hydrogen transfer from adsorbed Hf(CH3)2 to the Si-terminated HfSi(210) surface (b < c < a setting) to form adsorbed Hf(CH2)(CH3) / harmonic transition-state theory on r2SCAN+rVV10//rev-vdW-DF2 (remark: the same calculation in rev-vdW-DF2 missed its lab check on barriers) / log10 of the forward rate constant in s⁻¹ at 200 °C: 2.8 / log10 of the forward rate constant in s⁻¹ at 300 °C: 4.5 / log10 of the forward rate constant in s⁻¹ at 400 °C: 5.8 / log10 of the reverse rate constant in s⁻¹ at 300 °C, per site at unit coverages: 7.9
reaction Cu(dmap)2* → Cu(CH3N(CH3)CH2C(CH3)O)(dmap)* + H* on Al-terminated θ-CuAl2(001) precovered with 2.7 C2H5 per nm², 1.83 nm² cell, dmap: 1-dimethylamino-2-propoxide / harmonic transition-state theory on optB88-vdW//rev-vdW-DF2 (remark: the same calculation in rev-vdW-DF2 missed its lab check on clean surfaces' barriers; the surface itself rearranges; an adsorbed state may be short-lived; may be too fast, as any rise to the separated fragments isn't counted; further bonds break past the saddle) / log10 of the forward rate constant in s⁻¹ at 200 °C: -0.9 / log10 of the forward rate constant in s⁻¹ at 300 °C: 1.7 / log10 of the forward rate constant in s⁻¹ at 400 °C: 3.5
the reaction MoOF4* → MoOF3* + F* on Mo(110) precovered with 14.3 Al per nm², 1.12 nm² cell / harmonic transition-state theory on RPBE//rev-vdW-DF2 (remark: an adsorbed state may be short-lived; it may split as it lands; may be too fast, as any rise to the separated fragments isn't counted) / log10 of the forward rate constant in s⁻¹ at 200 °C: 11.7 / log10 of the forward rate constant in s⁻¹ at 300 °C: 11.9 / log10 of the forward rate constant in s⁻¹ at 400 °C: 12.0
transfer of the cyclo-C(CHCH3)CHCHCHCHCH ligand from the Ru adatom of Ru(cyclo-C(CHCH3)CHCHCHCHCH)* to the Ru(10-11) surface / harmonic transition-state theory on rev-vdW-DF2 (remark: this method missed its lab check on barriers; an adsorbate's ring lies on the surface, and has nearly left its metal; close to its periodic image, so may depend on the cell's size) / log10 of the forward rate constant in s⁻¹ at 200 °C: 0.9 / log10 of the forward rate constant in s⁻¹ at 300 °C: 2.9 / log10 of the forward rate constant in s⁻¹ at 400 °C: 4.3
Si2H6* + Cl* → SiH3SiH2* + HCl* on NiSi(010) (axes b < a < c) with mixed Ni/Si termination / harmonic transition-state theory on rev-vdW-DF2 (remark: this method missed its lab check on barriers; an adsorbate has partly split; the barrier may be far too high, as the path may not begin at the reactant's lowest pose) / 200 °C forward rate constant per site at unit coverages, log10(k/s⁻¹): 0.4 / 300 °C forward rate constant per site at unit coverages, log10(k/s⁻¹): 2.6 / 400 °C forward rate constant per site at unit coverages, log10(k/s⁻¹): 4.2
reaction Al(N(CH3)2)2(iPr-amd)* → Al(N(CH3)2)2* + iPr-amd* on Al-terminated Ni2Al3(10-11), iPr-amd: N,N'-diisopropylacetamidinate / harmonic transition-state theory on RPBE//rev-vdW-DF2 / log10 of the forward rate constant in s⁻¹ at 200 °C: -3.0 / log10 of the forward rate constant in s⁻¹ at 300 °C: -0.3 / log10 of the forward rate constant in s⁻¹ at 400 °C: 1.7 / log10 of the reverse rate constant in s⁻¹ at 300 °C, per site at unit coverages: -8.6 / log10 γ at 300 °C, γ = reaction probability per gas-surface collision: -21.7
reaction Rh(acac)(CO)2* + O* → Rh(CO)2* + CH3C(O)2CHC(CH3)O* on Rh(211) precovered with 7.9 O per nm², 1.78 nm² cell, acac: acetylacetonate / harmonic transition-state theory on RPBE//rev-vdW-DF2 (remark: the surface itself rearranges; the layer rearranges into a higher form than its reference, and a lower one may exist; the barrier may be too low, as DFT didn't follow the whole path; DFT didn't follow the whole path; may be too fast, as any rise to the separated fragments isn't counted) / 200 °C forward rate constant per site at unit coverages, log10(k/s⁻¹): -10.6 / 300 °C forward rate constant per site at unit coverages, log10(k/s⁻¹): -6.7 / 400 °C forward rate constant per site at unit coverages, log10(k/s⁻¹): -4.0
elementary step Al(CH3)2Cl* → Al(CH3)2* + Cl* on Al3Ti(110) (Al termination) with N(CH3)2 pre-adsorbed at 3.6 per nm², simulation cell of 1.4 nm² in the surface plane / harmonic transition-state theory on rev-vdW-DF2 (remark: this method missed its lab check on clean surfaces' barriers; an adsorbed state may be short-lived; the layer rearranges into a higher form than its reference, and a lower one may exist; may be too fast, as any rise to the separated fragments isn't counted) / log10 of the forward rate constant in s⁻¹ at 200 °C: 6.3 / log10 of the forward rate constant in s⁻¹ at 300 °C: 7.0 / log10 of the forward rate constant in s⁻¹ at 400 °C: 7.5
formation of SiBr* and Br* from adsorbed SiBr2 on (010)-oriented ScSi with Sc/Si surface termination (Miller indices for c < a < b) / harmonic transition-state theory on rev-vdW-DF2 (remark: this method missed its lab check on barriers; no saddle was found on the path) / log10 of the forward rate constant in s⁻¹ at 200 °C: 13.0 / log10 of the forward rate constant in s⁻¹ at 300 °C: 13.1 / log10 of the forward rate constant in s⁻¹ at 400 °C: 13.1 / log10 γ at 300 °C, γ = reaction probability per gas-surface collision: 0.0
bond-breaking step Mo(CO)5* → Mo(CO)4* + CO* on the Mo/Si-terminated (110) slab of tetragonal MoSi2 / harmonic transition-state theory on r2SCAN+rVV10//rev-vdW-DF2 (remark: the same calculation in rev-vdW-DF2 missed its lab check on barriers; a pose with a barely broken bond is lower; the barrier may be far too high, as the path may not begin at the reactant's lowest pose; no saddle, as the path falls straight to the products) / log10 of the forward rate constant in s⁻¹ at 200 °C: 10.9 / log10 of the forward rate constant in s⁻¹ at 300 °C: 11.4 / log10 of the forward rate constant in s⁻¹ at 400 °C: 11.8
reaction RuCl2(CO)3* → RuCl2(CO)2* + CO* on Al-terminated RuAl(100) whose surface already holds 3.7 C2H5 per nm², simulation cell of 1.07 nm² in the surface plane / harmonic transition-state theory on r2SCAN+rVV10//rev-vdW-DF2 (remark: the same calculation in rev-vdW-DF2 missed its lab check on clean surfaces' barriers; the layer rearranges into a higher form than its reference, and a lower one may exist; may be too fast, as any rise to the separated fragments isn't counted) / log10 of the forward rate constant in s⁻¹ at 200 °C: 3.3 / log10 of the forward rate constant in s⁻¹ at 300 °C: 4.8 / log10 of the forward rate constant in s⁻¹ at 400 °C: 5.8
Si2H6* → SiH3SiH2* + H* on Si-terminated IrSi(011) (b < a < c) with 7.6 Si nm⁻² preadsorbed, simulation cell of 1.57 nm² in the surface plane / harmonic transition-state theory on r2SCAN+rVV10//rev-vdW-DF2 (remark: the same calculation in rev-vdW-DF2 missed its lab check on clean surfaces' barriers) / log10 of the forward rate constant in s⁻¹ at 200 °C: 10.7 / log10 of the forward rate constant in s⁻¹ at 300 °C: 10.9 / log10 of the forward rate constant in s⁻¹ at 400 °C: 11.0 / log10 of the reverse rate constant in s⁻¹ at 300 °C, per site at unit coverages: 0.5 / log10 γ at 300 °C, γ = reaction probability per gas-surface collision: -0.8